Simulation summary

## bare cubic TaN(100), distorted, surface Ta atom (bonded to 5 N, and to Si of the adsorbate; 0.6 Å below the adsorbate-free surface's top heavy atom) beside reacted SiH2Cl2 (split into ClH2Si (on Ta) and Cl (on Ta)), coverage 0.65 per nm²
r2SCAN on r2SCAN+rVV10 geometries results
remark: the thin slab distorts; the surface is metastable, as it has a lower form; other products may be lower
Bader charge of Ta (ground state): 1.73 e
Bader charge of Ta (with the core hole, counting its charge): 1.18 e

## bare Ru(0001), Ta atom (in Cl4Ta; bonded to 4 Cl, and to 2 Ru of the surface) of the adsorbed product of the step TaCl5 → TaCl4* + Cl*, coverage 0.99 per nm²
r2SCAN on r2SCAN+rVV10 geometries results
remark: the product may have lower forms
Bader charge of Ta (ground state): 1.91 e
Bader charge of Ta (with the core hole, counting its charge): 1.42 e
adsorbate's gain of Bader electrons with the core hole (which overstates the charge transfer): 1.26

## bare RuAl(110), Ta atom (in C8H24N4Ta; bonded to 4 N, and to 2 Ru and 2 Al of the surface) of reacted Ta(NMe2)5 (split into C8H24N4Ta (on Al and Ru), C2H5N (on Al and Ru) and H (on Ru)), coverage 1.00 per nm²
r2SCAN on r2SCAN+rVV10 geometries results
remark: other products may be lower
Bader charge of Ta (ground state): 2.14 e
Bader charge of Ta (with the core hole, counting its charge): 1.65 e
adsorbate's gain of Bader electrons with the core hole (which overstates the charge transfer): 1.18